## hydroxylated monoclinic HfO2(001), with 7.6 bridging OH per nm², F atom (bonded to Mo; F-Mo 1.84 Å; one of 2 alike) of intact adsorbed MoF6, coverage 0.95 per nm²
r2SCAN ΔSCF on r2SCAN+rVV10 geometries results
remark: not checked against measurements; at best metastable, as a reacted form is lower; less sure, as electrons probably drifted into a level that the hole pulls down
ΔBE(F 1s) vs. F bonded to Mo in MoF6(g): -2.91 eV
F 1s BE shift due to final-state effects, referenced to F bound to Mo in MoF6 vapor: -1.49 eV